Task: estimate the MS2 result for Rb4B4Se5S7 [P1] (remark: doubtful: it includes the strain energy of another functional's geometry).
Answer: energy of mixing from RbBSe3 and RbBS3 in the P21/c structure -8.895 meV/atom